Computed values

a shorted capacitor of tetragonal (P4mm) PbTiO3 (001) between SrO-ended SrRuO3(001) electrodes, 17 cation planes thick, ending in TiO2, cubic perovskite SrRuO3 strained to fit the film, abrupt single-domain model, with Hf in place of all the outermost cations at its top interface, polarized away from the top interface by r2SCAN+rVV10 (remark: not checked against measurements; sensitive to spin; carriers spilled into the film in r2SCAN+rVV10, so barriers and fields reflect a pinned band edge, not the interface; sensitive to spin in the reference capacitor; carriers spilled into the film in r2SCAN+rVV10, so barriers and fields reflect a pinned band edge, not the interface in the reference capacitor) => change in conduction band offset at the top electrode relative to the stoichiometric interface -0.44 eV
wurtzite-type GaN with neodymium substituted on 4.17% of the cation sites, stress-free, one quasi-random Ga46Nd2N48 cell, single domain by HSE06 hybrid DFT (remark: not checked against measurements) => piezoelectric constant e33 0.84 C/m2, piezoelectric constant e31 -0.43 C/m2, piezoelectric constant e15 -0.32 C/m2, e31,f piezoelectric coefficient of a substrate-clamped film -0.66 C/m2
the gas-phase dissociative electron attachment e⁻ + InH(OMe) → InH + OCH3⁻ by CCSD(T)//ωB97X-D3(BJ) (remark: not checked against measurements) => thermochemical threshold at 0 K 0.28 eV
SiF3I adsorbed on Si-terminated Mo3Si(110) by r2SCAN+rVV10//rev-vdW-DF2 (remark: the same calculation in rev-vdW-DF2 missed its lab check on binding energies) => harmonic Gibbs free energy of adsorption at 10 Pa and 200 °C 0.69 eV, harmonic Gibbs free energy of adsorption at 10 Pa and 300 °C 0.93 eV, harmonic Gibbs free energy of adsorption at 10 Pa and 400 °C 1.17 eV
NH on clean Ru(0001), coverage 0.99 per nm², intact by vdW-DF2 => shortest N(adsorbate)-Ru(surface) bond length 2.06 Å
H-precovered GaN(0001), reaction NH3(g) + H* → NH2* + H2(g) (exchange with a surface group; the molecule's H atom bonds to the surface group's H atom, and the rest of the molecule stays on the surface) at a surface Ga atom, H on three top atoms in four, 1.05 nm² cell by RPBE//r2SCAN+rVV10 (remark: not checked against measurements) => transition-state energy relative to the adsorbed state 1.53 eV, E_TS relative to separated reactants 0.31 eV, ΔE‡_rev (adsorbed products) 0.33 eV
bare Mo(110), inhibitor layer of (diethylamino)trimethylsilane (bound by SiMe3(NEt2) → C4H10N* + SiC3H9*), 1.54 nm² cell by optB88-vdW//r2SCAN+rVV10 (remark: r2SCAN+rVV10 missed its lab check on layers' densities and losses) => mean reaction energy of the molecules added between 0 and 0.7 per nm² -2.40 eV, mean reaction energy of the molecules added between 0.7 and 1.3 per nm² -2.36 eV, mean reaction energy of the molecules added between 1.3 and 2 per nm² 0.88 eV
bare W(110), 1,2,4-triazole adsorbed, 1.13 nm² cell by transition-state theory on optB88-vdW//r2SCAN+rVV10 (remark: not checked against measurements) => Arrhenius E_des for intact molecular desorption at 250 °C 2.04 eV, log10 of the molecular desorption rate constant in s⁻¹ at 150 °C -5.6, log10 of the molecular desorption rate constant in s⁻¹ at 250 °C -0.9, log10 of the molecular desorption rate constant in s⁻¹ at 350 °C 2.2, log10 of the molecular desorption rate constant in s⁻¹ at 450 °C 4.5
one Sb adatom on free-standing graphene with a V2(H)4 divacancy, i.e. one H bonded to each of the 4 rim atoms, at the transition state for passing through by r2SCAN+rVV10 => perpendicular distance from the mid-plane of the sheet 0.00 Å, net atomic charge of Sb from Bader analysis 1.24 e, Hirshfeld atomic spin moment, Sb 0.76 Bohr magnetons, total magnetization 1 Bohr magnetons, shortest Sb-C distance 2.19 Å, energy penalty for distorting the sheet 6.12 eV
[Hf(NH3)(OH)4(H2O)](aq) (distorted O_h, singlet) → [Hf(NH3)(OH)4](aq) (TBP, singlet), balanced by liquid water by LC-ωPBE-D3(BJ)/SMD//B3LYP-D4 with no outer waters (remark: not checked against measurements) => change in standard Gibbs free energy at 25 °C 8.0 kJ/mol
amorphous In-Ga-Zn oxide (In:Ga:Zn = 1:1:4), metal with a share of the trapped electrons at an O vacancy holding one H (charge -1; with two electrons trapped on metals) by r2SCAN meta-GGA (remark: such values missed their lab check, which had only other elements; a learned potential made the glass; most sites may ionize in a larger cell; some sites include a lasting rearrangement of the glass; most sites are probably less stable than at charge +1) => absolute value of C_Q(¹¹⁵In), averaged over 8 In-occupied sites 270 MHz, ¹¹⁵In nuclear quadrupole coupling constant C_Q (absolute value, minimum over 8 indium sites) 123 MHz, unsigned quadrupolar coupling C_Q of the ¹¹⁵In nucleus, greatest value among 8 sites where the species is In 470 MHz, 1σ dispersion in the magnitude of C_Q (e²qQ/h) for ¹¹⁵In over 8 indium sites 115 MHz
amorphous InGaZnO4, O atom (bonded to 3 In and 1 Zn; 3.98 Å from the defect) at interstitial H (charge +1; as a hydroxyl; nearest metals In at 2.6 Å, In at 2.7 Å, Ga at 3.0 Å, Ga at 3.0 Å and Zn at 3.4 Å) by r2SCAN meta-GGA (remark: not checked against measurements; a learned potential made the glass; without the cell's charged background, about 0.2 eV higher per unit of positive charge; with the core hole its sign may differ) => initial-state chemical shift of the O 1s binding energy from its mean in the defect-free film -0.13 eV, O 1s binding energy shift without final-state effects, relative to the same atom in the absence of the defect 0.00 eV